Q: What does rev-vdW-DF2 give for the Se_Te defect in V₃Te₂ (I4/mmm) (substitution level 1/10) (remark: doubtful: it includes the strain energy of another functional's geometry)?
A: The energy of substitution is -0.87 eV.